First-principles data

cubic Ge1 Ta1(001) in P2<sub>1</sub>3, 12.7 Å film
functional: r²SCAN
surface energy γ: 2.00 J/m2

monoclinic As1 B4 N1 P2(010) in Cm, 4.6 Å film
functional: TM
remark: doubtful: it includes the strain energy of another functional's geometry
surface energy γ: 1.18 J/m2

AuBiAs in P213, (001) surface, 9.8 Å film
functional: r²SCAN
surface energy γ: 0.39 J/m2

BaMn2Ge2 in I4/mmm, (100) surface, 8.1 Å film
functional: PET-OMat-S (machine-learned potential)
surface energy γ: 0.83 J/m2

monoclinic Cu1 F6 Ni1 Sr1(100) in C2, 5.4 Å film
functional: r2SCAN+rVV10
surface energy γ: 0.55 J/m2

orthorhombic Cr1 Rh2(010) in Cmcm, 20.5 Å film
functional: r²SCAN
surface energy γ: 3.02 J/m2

monoclinic Al1 Cd1 Cu1 S3(010) in Cm, 5.7 Å film
functional: PET-OMAD-S (machine-learned potential)
surface energy γ: 0.53 J/m2

tetragonal As1 Sc4 Se4(001) in I4/m, 5.4 Å film
functional: MACE-MPA-0 (machine-learned potential)
surface energy γ: 0.33 J/m2

monoclinic C4 Ta1 W2 Zr1(100) in P2<sub>1</sub>/m, 11.9 Å film
functional: r²SCAN
surface energy γ: 3.19 J/m2

Mg2IrAl3 in P63/mmc, (10-10) surface, 13.6 Å film
functional: MACE-MPA-0 (machine-learned potential)
surface energy γ: 0.97 J/m2

Ti3TaGa2C2 in P3m1, (11-20) surface, 7.6 Å film
functional: LDA
remark: doubtful: it includes the strain energy of another functional's geometry
surface energy γ: 2.94 J/m2

hexagonal Sc1 Zn2(10-10) in P6<sub>3</sub>/mmc, 13.5 Å film
functional: r²SCAN
surface energy γ: 1.37 J/m2